Computed values

Crystal	Symmetry	Theory	Mean interband ε2 from 800 to 2500 nm
Ca3YSn12	P4/mmm	r2SCAN	81